{"compound": "bulk diffusion of O in fcc Ag", "method": "r2SCAN meta-GGA", "remark": "this method missed its lab check", "migration barrier of the interstitial O [eV]": 0.47}
{"compound": "O diffusion along the Σ9 (221)[1-10] symmetric tilt grain boundary in bcc Mo", "method": "r2SCAN meta-GGA", "remark": "this method missed its lab check", "migration barrier of the interstitial O (along [1-10]) [eV]": 1.39, "migration barrier of the interstitial O (along [11-4]) [eV]": 1.87}
{"compound": "diffusive transport of oxygen along the Σ3[1-10](112) symmetric tilt GB in tantalum (bcc)", "method": "RPBE", "remark": "the same calculation in r2SCAN missed its lab check", "migration barrier of the interstitial O (along [1-10]) [eV]": 1.29, "migration barrier of the interstitial O (along [11-1]) [eV]": 1.27}
{"compound": "O diffusion along the coincidence-site-lattice interface between Rh(111) and Al-terminated α-Al2O3(0001)", "system": "coincidence-site match of 3:1 surface cells, θ = 30°, Al2O3 strain -2.2%, -2.2%", "method": "RPBE", "remark": "the same calculation in r2SCAN missed its lab check; an idealized interface; some host atoms leave their sites in the lowest form; the cell's two interfaces act on each other across the thin layer", "migration barrier of the interstitial O (along [-101]) [eV]": 0.97, "migration barrier of the interstitial O (along [1-21]) [eV]": 0.97}